| Formula | System | Functional | Remark | Result |
|---|---|---|---|---|
| CH$_{2}$CC* → CHCC* + H* on Al/Sc-terminated Al$_{3}$Sc(111) | - | optB88-vdW//rev-vdW-DF2 | not checked against measurements | energy of reaction with all species adsorbed separately -0.39 eV |
| amorphous multicomponent oxide with In, Ga and Zn cations in a mole ratio of 1:2:1 | O atom (bonded to 1 In, 1 Ga and 1 Zn; to 2 In, 1 Ga and 1 Zn without the defect; 2.85 Å from the defect) at an O vacancy holding one H (charge +1; as H on metal; the missing O was bonded to 1 In, 1 Ga and 1 Zn; nearest metals Ga at 1.7 Å, Zn at 1.9 Å, In at 2.9 Å, Zn at 3.5 Å and Ga at 3.5 Å) | LAK on r²SCAN geometries | such values missed their lab check; a learned potential made the glass; includes a lasting rearrangement of the glass | ¹⁷O C_Q 2.71 MHz |
| the gas-phase dissociation SnH2(PMe3) → SnH(PMe3) + H | - | PBE0-D3(BJ)//ωB97X-D3(BJ) | not checked against measurements | bond strength (BDE, 0 K) 2.59 eV |
| bare (10-10)-oriented GaN substrate | etch step *NH2 + *NH → *N + NH3(g) (NH3 forming from NH2 and a neighbouring NH; once the site has reacted with 3 HCl), 0.99 nm² cell | r²SCAN+rVV10 | the initial surface may have a lower form | zero-point correction to the activation barrier -0.18 eV; zero-point correction to the reaction energy (to the separated products) -0.16 eV |
| gas-phase dissociation RhCp(CO)(OH2) → Rh(CO)(OH2) + Cp | - | B2GP-PLYP-D3(BJ)//ωB97X-D3(BJ) | not checked against measurements | bond strength (BDE, 0 K) 3.04 eV |
| gas-phase reaction Rh(EtCp)(chd) → Rh(cyclo[CH2CHCHCHCHCH]) + cyclo[C(CH2CH3)CHCH2CHCH] | chd: 1,3-cyclohexadiene | RPBE//PBE0-D3(BJ) | the same calculation in ωB97M-V missed its lab check on main-group barriers; the saddle lies below the separated products; a bond opens before this saddle, over an unknown barrier | enthalpy barrier at 298 K for one step 243.4 kJ/mol |
| gas-phase dissociation SiF3(hfac) → SiF2(hfac) + F | hfac: hexafluoroacetylacetonato | r²SCAN-D4//ωB97X-D3(BJ) | not checked against measurements | bond strength (BDE, 0 K) 4.34 eV |
| amorphous Ga-Zn oxide (Ga:Zn = 1:5) | Zn atom (bonded to 5 O at 1.95 to 2.30 Å), defect-free, quenched sample 2 | HSE06 on r²SCAN geometries | such values missed their lab check; a learned potential made the glass | zinc-67 quadrupolar coupling C_Q 17.1 MHz |